Calculated properties

1. Pb8S7Se (Cmmm), neutral Pb on the S site (site 1 of 3), relative to the pure elements, supercell of 32 atoms: PET-OMat-S (machine-learned potential) E_form 2.97 eV